{"formula": "(101)-oriented alpha-cristobalite SiO2 with 4.9 Q3 Si-OH surface sites per nm²", "case": "band of the O-H stretch of OH bonded to Si (the lower in wavenumber of 2 such; one mode per cell) at the reacting site after the step O-Hf(C5H5)(NMe2)2* → O-HfH(C5H5)(NMe2)* + MeN=CH2 (earlier: HfCp(NMe2)3 binds at O-H and loses NMe2 as HNMe2), 1.6 nm² surface cell", "xc": "r2SCAN+rVV10", "remark": "not checked against measurements; the product may have lower forms", "infrared intensity (per cell, field normal to the surface) [km/mol]": 43}
{"formula": "hydroxylated (0001) surface of α-Al2O3 at a bridging OH coverage of 15.3 nm⁻²", "case": "band of the O-H stretch of hydrogen-bonded OH bonded to two Al (the lower in wavenumber of 2 such; one mode per cell) at the reacting site after the step O-H* + O-MoF5* → (O)2MoF4* + HF (earlier: MoF6 binds at O-H and loses F as HF), 1.4 nm² surface cell", "xc": "r2SCAN+rVV10", "remark": "not checked against measurements; the product may have lower forms", "infrared intensity (per cell, field normal to the surface) [km/mol]": 48}
{"formula": "otherwise H-covered Si(110)", "case": "band of the antisymmetric deformation of GeH3 bonded to Ge (2 modes per cell) at the reacting site before the step GeH3* → GeH* + H2(g) (at two bonded surface atoms (Ge-GeH3 and Ge-H)), 1.3 nm² cell", "xc": "GGA-PBEsol", "remark": "not checked against measurements; rough, from few k-points", "infrared intensity (per cell, summed over both in-plane directions) [km/mol]": 130}
{"formula": "hydroxyl-terminated monoclinic HfO2(-111) with 2.3 terminal and 2.3 bridged OH per nm²", "case": "band of the skeletal bend at Hf bonded to five O (mixed with the Hf-O stretch of O bonded to C and two Hf; the lower in wavenumber of 2 such; 2 modes per cell) at the reacting site after the step O-H* + Hf(OMe)4 → O-Hf(OMe)3* + MeOH, 1.3 nm² surface cell", "xc": "GGA-PBEsol", "remark": "not checked against measurements; the product may have lower forms; less sure, as it couples to atoms that were held", "infrared intensity (per cell, field normal to the surface) [km/mol]": 15}
{"formula": "(0001) face of beta-Si3N4 carrying 6.0 NH2 sites and 6.0 NH sites per nm²", "case": "band of the wag of NH2 bonded to Mo and Si (mixed with the twist of NH2 bonded to Mo and Si; one mode per cell) at the reacting site after the step Mo(CO)6 → Mo(CO)5* + CO, 1.5 nm² surface cell", "xc": "rev-vdW-DF2", "remark": "not checked against measurements; the product may have lower forms", "infrared intensity (per cell, field normal to the surface) [km/mol]": 41}
{"formula": "bare Ru(0001) surface", "case": "band of the C-H stretch of CH3 bonded to three Ru (one mode per cell) at the reacting site before the step Me* + H* → CH4 (earlier: CH4 dissociates at a bond to H), 1.0 nm² surface cell", "xc": "rev-vdW-DF2", "remark": "not checked against measurements", "infrared intensity (per cell, field normal to the surface) [km/mol]": 0.1}
{"formula": "otherwise H-terminated Ge(110)", "case": "band of the Ge-S stretch of SH bonded to Ge (one mode per cell) at the reacting site after the step H2S(g) → SH* + H* (at two bonded surface atoms (bare Ge and bare Ge)), 1.4 nm² surface cell", "xc": "r2SCAN+rVV10", "remark": "not checked against measurements; this method's intensities are noisy on Si and Ge, and weak ones by twofold or more; the product may have lower forms", "infrared intensity (per cell, field normal to the surface) [km/mol]": 6.3}
{"formula": "GaAs(100)-(2×2), ending in As dimers with one H each", "case": "band of the bend of AsH bonded to As and two Ga (the lower in wavenumber of 2 such; 4 modes per cell), 1.3 nm² surface cell", "xc": "rev-vdW-DF2", "remark": "not checked against measurements", "infrared intensity (per cell, field normal to the surface) [km/mol]": 0.0}
{"formula": "hydroxylated (0001)-oriented wurtzite ZnO surface with 5.6 × 10¹⁴ bridging OH/cm²", "case": "band of the rock of CH3 bonded to Si (mixed with the antisymmetric Si-C stretch of CH3 bonded to Si; the 3rd highest in wavenumber of 3 such; 2 modes per cell) at the reacting site after the step O-H* + SiMe3(NMe2) → O-SiMe3* + HNMe2, 1.1 nm² surface cell", "xc": "r2SCAN+rVV10", "remark": "not checked against measurements; the slab has an unscreened polarization field; the product may have lower forms", "infrared intensity (per cell, field normal to the surface) [km/mol]": 0.1}
{"formula": "hydrogen-terminated diamond (111) surface with one H on each surface C", "case": "band of the bend of CH bonded to three C (mixed with the umbrella of CH3 bonded to Si; 7 modes per cell) at the reacting site after the step C-H* + SiMe3(NMe2) → C-SiMe3* + HNMe2, 0.9 nm² surface cell", "xc": "GGA-PBEsol", "remark": "not checked against measurements; the product may have lower forms", "infrared intensity (per cell, field normal to the surface) [km/mol]": 17}
{"formula": "hydroxyl-terminated bixbyite In2O3(111) with 3.4 bridging OH groups per square nanometer", "case": "band of the bend of OH bonded to two In (one mode per cell) at the reacting site before the step O-H* + MoO2Cl2 → O-MoO2Cl* + HCl, 1.8 nm² surface cell", "xc": "GGA-PBEsol", "remark": "not checked against measurements", "infrared intensity (per cell, field normal to the surface) [km/mol]": 0.1}
{"formula": "W(110), with half a layer of O in threefold hollows (2×1)", "case": "band of the symmetric W-O stretch of O bonded to three W (8 modes per cell), 1.1 nm² surface cell", "xc": "rev-vdW-DF2", "remark": "not checked against measurements", "infrared intensity (per cell, field normal to the surface) [km/mol]": 34}